First-principles data

transition-state theory on r²SCAN+rVV10 run on bare (0001) face of ruthenium, reaction Ru(tmm)(CO)3 → C7H5O3Ru* + H* (by C-H scission; Ru(tmm)(CO)3 = tricarbonyl(trimethylenemethane)ruthenium) at a full inhibitor layer of 1-octanethiol (bound by OctSH → C8H17S* + ½ H2; 5.7 per nm²), A = 1.57 nm², P = 10 Pa (remark: not checked against measurements; from a constrained structure, not a true saddle; the final products' energy is unknown; the inhibitors move aside, over an unknown barrier; with estimated vibrations) finished: log₁₀ of the net reaction rate per surface site (s⁻¹) at 150 °C, side reactions ignored = -57.0, log₁₀ of the net reaction rate per surface site (s⁻¹) at 250 °C, side reactions ignored = -46.3, log₁₀ of the net reaction rate per surface site (s⁻¹) at 350 °C, side reactions ignored = -39.1
transition-state theory on optB88-vdW//r²SCAN+rVV10 run on bare (111) face of copper, reaction Ru(EtCp)2 → Ru(EtCp)* + EtCp* (Ru(EtCp)2 = bis(ethylcyclopentadienyl)ruthenium) at a full inhibitor layer of octylphosphonic acid (bound by OctPO3H2 → PC8H18O3* + ½ H2; 5.4 per nm²), less one molecule per cell,, A = 1.48 nm², P = 10 Pa (remark: not checked against measurements; a surface atom is drawn up, over an unknown barrier; an inhibitor lifts off the surface, over an unknown barrier; from a constrained structure, not a true saddle; includes a rearrangement of the surface; the final products' energy is unknown; the inhibitors move aside, over an unknown barrier; the reference layer relaxed to a lower form; with estimated vibrations) finished: log₁₀ of the net reaction rate per surface site (s⁻¹) at 150 °C, side reactions ignored = -43.9, log₁₀ of the net reaction rate per surface site (s⁻¹) at 250 °C, side reactions ignored = -35.6, log₁₀ of the net reaction rate per surface site (s⁻¹) at 350 °C, side reactions ignored = -30.0
transition-state theory on r²SCAN+rVV10 run on amorphous SiO2 surface with an OH density of 4.1 nm⁻², reaction O-H* + Ta(NtBu)(NMe2)3 → O-Ta(NtBu)(NMe2)2* + HNMe2 (Ta(NtBu)(NMe2)3 = (tert-butylimido)tris(dimethylamido)tantalum) at a full inhibitor layer of (dimethylamino)trimethylsilane (bound by SiMe3(NMe2) + H* → SiC3H9* + C2H7N; 2.8 per nm²), less one molecule per cell,, A = 1.45 nm², P = 10 Pa (remark: not checked against measurements; includes a rearrangement of the surface; one patch of a glass that a learned potential made; the slab has a lower form; with estimated vibrations) finished: log₁₀ of the net reaction rate per surface site (s⁻¹) at 150 °C, side reactions ignored = 4.1, log₁₀ of the net reaction rate per surface site (s⁻¹) at 250 °C, side reactions ignored = 3.4, log₁₀ of the net reaction rate per surface site (s⁻¹) at 350 °C, side reactions ignored = 2.3
transition-state theory on r²SCAN+rVV10 run on bare (110) face of tungsten, reaction [C4H9S]* + Mo(cht)(CO)3 → [C4H9S]Mo(cht)(CO)2* + CO (Mo(cht)(CO)3 = tricarbonyl(cycloheptatriene)molybdenum) at a full inhibitor layer of butanethiol (bound by BuSH → C4H9S* + ½ H2; 6.1 per nm²), A = 1.48 nm², P = 10 Pa (remark: not checked against measurements; from a constrained structure, not a true saddle; its electronic state is in doubt; the final products' energy is unknown; with estimated vibrations) finished: log₁₀ of the net reaction rate per surface site (s⁻¹) at 150 °C, side reactions ignored = -91.0, log₁₀ of the net reaction rate per surface site (s⁻¹) at 250 °C, side reactions ignored = -74.5, log₁₀ of the net reaction rate per surface site (s⁻¹) at 350 °C, side reactions ignored = -63.3
transition-state theory on HSE06-D3(BJ)//r²SCAN+rVV10 run on GaN(0001) with 0.75 ML OH + 0.25 ML H2O on the surface Ga atoms, reaction Mo(CO)6 → Mo(CO)5* + CO, A = 1.05 nm², P = 10 Pa (remark: r2SCAN+rVV10 missed its lab check on sticking probabilities; the polar slab has an unscreened field; the slab has a lower form) finished: log₁₀ of the net reaction rate per surface site (s⁻¹) at 150 °C, side reactions ignored = -11.7, log₁₀ of the net reaction rate per surface site (s⁻¹) at 250 °C, side reactions ignored = -9.5, log₁₀ of the net reaction rate per surface site (s⁻¹) at 350 °C, side reactions ignored = -7.9, log₁₀ of the net reaction rate per surface site (s⁻¹) at 450 °C, side reactions ignored = -6.8
transition-state theory on HSE06-D3(BJ)//r²SCAN+rVV10 run on product state of Mo(cht)(CO)3 → Mo(cht)(CO)2* + CO on amorphous HfO2 with 6.7 OH per nm², reaction Mo(cht)(CO)2* + H2 → Mo(cht)(CO)(H2)* + CO (with further changes of bonds), A = 1.19 nm², P = 10 Pa (remark: not checked against measurements; a higher saddle may lie on the way; a lower path may exist; one patch of a glass that a learned potential made; other bonds change too; the precursor's own reaction is doubtful; the reference surface relaxed to a lower form; the surface rearranged as it relaxed; with estimated vibrations) finished: log₁₀ of the net reaction rate per surface site (s⁻¹) at 150 °C, side reactions ignored = -26.5, log₁₀ of the net reaction rate per surface site (s⁻¹) at 250 °C, side reactions ignored = -20.8, log₁₀ of the net reaction rate per surface site (s⁻¹) at 350 °C, side reactions ignored = -17.0, log₁₀ of the net reaction rate per surface site (s⁻¹) at 450 °C, side reactions ignored = -14.2
transition-state theory on optB88-vdW//r²SCAN+rVV10 run on hydroxylated w-ZnO(0001) with 5.6 bridging OH nm⁻², reaction Ru(EtCp)2 → Ru(EtCp)* + EtCp* (Ru(EtCp)2 = bis(ethylcyclopentadienyl)ruthenium) at a full inhibitor layer of aniline (bound by aniline + OH* → C6H6N* + H2O; 4.9 per nm²), A = 1.44 nm², P = 10 Pa (remark: not checked against measurements; from a constrained structure, not a true saddle; the final products' energy is unknown; the polar slab has an unscreened field; with estimated vibrations) finished: log₁₀ of the net reaction rate per surface site (s⁻¹) at 150 °C, side reactions ignored = -104.6, log₁₀ of the net reaction rate per surface site (s⁻¹) at 250 °C, side reactions ignored = -84.7, log₁₀ of the net reaction rate per surface site (s⁻¹) at 350 °C, side reactions ignored = -71.2
transition-state theory on rev-vdW-DF2//r²SCAN+rVV10 run on amorphous MoO3 with 4.1 OH per nm² (a model of molybdenum's native oxide), reaction O-H* + MoCl5 → O-MoCl4* + HCl at a full inhibitor layer of (dimethylamino)trimethylsilane (bound by SiMe3(NMe2) + H* → SiC3H9* + C2H7N; 2.7 per nm²), 1.46 nm² cell, gas at 10 Pa (remark: not checked against measurements; a product has no bond to the surface, and might desorb; a surface atom is drawn up, over an unknown barrier; an electron may have moved between the precursor and the surface; from a constrained structure, not a true saddle; its electronic state is in doubt; may be too low, as electrons probably enter the slab's coarsely sampled conduction band; one patch of a glass that a learned potential made; the true top may be higher; with estimated vibrations) finished: log₁₀ of the net reaction rate per surface site (s⁻¹) at 250 °C, side reactions ignored = 0.7, log₁₀ of the net reaction rate per surface site (s⁻¹) at 400 °C, side reactions ignored = 0.4, log₁₀ of the net reaction rate per surface site (s⁻¹) at 550 °C, side reactions ignored = 0.3